Simulation summary

We ran r2SCAN+rVV10 on a gain peak (mostly the scissor of NH2 bonded to Si; the lower in wavenumber of 2 such) in the infrared difference spectrum (after less before, reacting groups only, field normal to the surface, 20 cm-1 line width) of the step N-MoF5* + NH3 → N-MoF4(NH2)* + HF (earlier: MoF6 binds at N-H and loses F as HF; one surface proton had also moved) on β-Si3N4(0001) with 6.0 NH2 and 6.0 NH per nm² (1.5 nm² cell) (remark: not checked against measurements; the product may have lower forms) and found that its gain in integrated IR intensity per cell, taken as that of one line of matching height is 17 km/mol. We ran r2SCAN+rVV10 on a gain peak (mostly the symmetric Ge-H stretch of GeH3 bonded to Ge) in the infrared difference spectrum (after less before, reacting groups only, field normal to the surface, 20 cm-1 line width) of the step GeH4(g) → GeH3* + H* (at neighbouring atoms of two dimers in one row (bare Ge and bare Ge)) on bare silicon (001) surface with a 2×1 reconstruction (lateral cell size 2.4 nm²) (remark: not checked against measurements; this method's intensities are noisy on Si and Ge, and weak ones by twofold or more; the product may have lower forms) and found that its gain in integrated IR intensity per cell, taken as that of one line of matching height is 20 km/mol. We ran r2SCAN+rVV10 on a gain peak (mostly the symmetric C-H stretch of CH3 bonded to N; the higher in wavenumber of 2 such) in the infrared difference spectrum (after less before, reacting groups only, field normal to the surface, 20 cm-1 line width) of the step O-H* + SiMe2(NMe2)2 → O-SiMe(NMe2)2* + CH4 on (101) surface of α-cristobalite SiO2 with 4.9 Q³ silanols/nm² (lateral cell size 1.6 nm²) (remark: not checked against measurements; the product may have lower forms) and found that its gain in integrated IR intensity per cell, taken as that of one line of matching height is 23 km/mol.